{"formula": "calcium tin molybdenum oxide (Ca2SnMoO6)", "sg": "#14", "xc": "r²SCAN and HSE06", "static dielectric constant κ": 18.9}
{"formula": "rutile-type zinc(II) fluoride", "xc": "DFT-r2SCAN", "static dielectric constant κ": 7.5}
{"formula": "manganese vanadium oxide (MnV5O12)", "sg": "#5", "xc": "r²SCAN+U and HSE06", "static dielectric constant κ": 11.6}
{"formula": "S2 Se3 Sr6 Te1", "sg": "#12", "xc": "r²SCAN and r²SCAN+rVV10", "static dielectric constant κ": 10.8}